Calculated properties

Q: What does r2SCAN with HSE06's shift give for amorphous (SnO2)0.74(Ga2O3)0.105(ZnO)0.155 (remark: a learned potential made the glass)?
A: The n at 633 nm is 2.054.

Task: estimate the r2SCAN with HSE06's shift result for amorphous Si76C24 (at.%, ρ = 2.550 g/cm³) (remark: a learned potential made the glass; this method failed a lab check: refractive index).
Answer: n at 633 nm 3.953

Q: What does r2SCAN with HSE06's shift give for amorphous (In2O3)0.379(SnO2)0.571(Ga2O3)0.05 (remark: a learned potential made the glass)?
A: The n at 633 nm is 2.091.

Task: estimate the r2SCAN with HSE06's shift result for amorphous Si35N33H21C11 at 2.658 g/cm³ (remark: a learned potential made the glass; this method failed a lab check: refractive index).
Answer: n at 633 nm 2.167

Q: What does r2SCAN with HSE06's shift give for amorphous Zn63Ge20Sn17 oxide (remark: a learned potential made the glass)?
A: The n at 633 nm is 1.979.

Q: What does r2SCAN with HSE06's shift give for amorphous (Al2O3)0.85(La2O3)0.15 (remark: a learned potential made the glass)?
A: The n at 633 nm is 1.741.

Q: What does r2SCAN with HSE06's shift give for amorphous (ZnO)0.485(In2O3)0.17(SnO2)0.303(Ga2O3)0.042 (remark: a learned potential made the glass)?
A: The n at 633 nm is 2.083.

Q: What does r2SCAN with HSE06's shift give for amorphous (ZnO)0.541(In2O3)0.176(SnO2)0.282 (remark: a learned potential made the glass)?
A: The n at 633 nm is 2.113.

Task: estimate the r2SCAN with HSE06's shift result for amorphous (In2O3)0.603(SiO2)0.347(Ga2O3)0.05 (remark: a learned potential made the glass).
Answer: n at 633 nm 1.954

Q: What does r2SCAN with HSE06's shift give for amorphous Si44B18H38 (at.%, ρ = 1.761 g/cm³) (remark: a learned potential made the glass; this method failed a lab check: refractive index)?
A: The n at 633 nm is 3.056.

Q: What does r2SCAN with HSE06's shift give for amorphous In89Hf11 oxide (remark: a learned potential made the glass)?
A: The n at 633 nm is 2.113.

Q: What does r2SCAN with HSE06's shift give for amorphous Si17C46H37 (at.%, ρ = 2.410 g/cm³) (remark: a learned potential made the glass; this method failed a lab check: refractive index)?
A: The n at 633 nm is 2.235.

Task: estimate the r2SCAN with HSE06's shift result for amorphous (ZnO)0.7(ZrO2)0.3 (remark: a learned potential made the glass).
Answer: n at 633 nm 2.063

Task: estimate the r2SCAN with HSE06's shift result for amorphous Si72H28 (at.%, ρ = 1.887 g/cm³) (remark: a learned potential made the glass; this method failed a lab check: refractive index).
Answer: n at 633 nm 3.414

Task: estimate the r2SCAN with HSE06's shift result for amorphous Sn39In37Ge24 oxide (remark: a learned potential made the glass).
Answer: n at 633 nm 2.002

Q: What does r2SCAN with HSE06's shift give for amorphous B34C45N21 (ρ = 3.289 g/cm³) (remark: a learned potential made the glass; this method failed a lab check: refractive index)?
A: The n at 633 nm is 2.779.

Q: What does r2SCAN with HSE06's shift give for amorphous (ZnO)0.632(Ga2O3)0.149(SnO2)0.218 (remark: a learned potential made the glass)?
A: The n at 633 nm is 2.012.

Q: What does r2SCAN with HSE06's shift give for amorphous In75Sn25 oxide (remark: a learned potential made the glass)?
A: The n at 633 nm is 2.142.

Task: estimate the r2SCAN with HSE06's shift result for amorphous (In2O3)0.394(Ga2O3)0.181(SnO2)0.283(ZnO)0.142 (remark: a learned potential made the glass).
Answer: n at 633 nm 2.083

Task: estimate the r2SCAN with HSE06's shift result for amorphous Zn47Sn33Zr20 oxide (remark: a learned potential made the glass).
Answer: n at 633 nm 2.063

Task: estimate the r2SCAN with HSE06's shift result for amorphous (ZnO)0.75(SiO2)0.17(SnO2)0.08 (remark: a learned potential made the glass).
Answer: n at 633 nm 1.890

Task: estimate the r2SCAN with HSE06's shift result for amorphous Si38C36O6H20 (ρ = 2.075 g/cm³) (remark: a learned potential made the glass; this method failed a lab check: refractive index).
Answer: n at 633 nm 2.241

Q: What does r2SCAN with HSE06's shift give for amorphous (SnO2)0.8(GeO2)0.2 (remark: a learned potential made the glass)?
A: The n at 633 nm is 2.042.

Q: What does r2SCAN with HSE06's shift give for amorphous In61Al39 oxide (remark: a learned potential made the glass)?
A: The n at 633 nm is 1.941.